Calculated properties

We ran DFT-r2SCAN on Sr3Au4Ga4 (space group Immm) and found that its calculated band gap with spin-orbit coupling is 0.00 eV.
When monoclinic MnVTe$_{4}$ (space group #10) is calculated with r²SCAN+rVV10, the calculated band gap with spin-orbit coupling is 0.00 eV.
When rhombohedral Na$_{4}$CeAc$_{3}$S$_{8}$ (space group #166) is calculated with r²SCAN+rVV10, the calculated band gap with spin-orbit coupling is 0.99 eV.
When Ca3Pd3Tl2Pb (space group Amm2) is calculated with DFT-r2SCAN, the calculated band gap with spin-orbit coupling is 0.00 eV.
When tetragonal Mg$_{3}$Pd$_{12}$Sb (space group #123) is calculated with DFT-r2SCAN, the calculated band gap with spin-orbit coupling is 0.00 eV.
When monoclinic La$_{5}$Ir$_{2}$Ge$_{5}$ (space group #12) is calculated with DFT-r2SCAN, the calculated band gap with spin-orbit coupling is 0.00 eV.
We ran DFT-r2SCAN on orthorhombic Ac$_{3}$NpN$_{4}$ (space group #31) and found that its calculated band gap with spin-orbit coupling is 0.00 eV.
In the lab, Mg3Bi2 (amorphous) shows an optical gap of 0.26 eV (film, 85 K, as deposited, unannealed, optical absorption). When rhombohedral Mg$_{3}$Bi$_{2}$ (space group #167) is calculated with DFT-HSE06, the calculated band gap with spin-orbit coupling is 0.00 eV.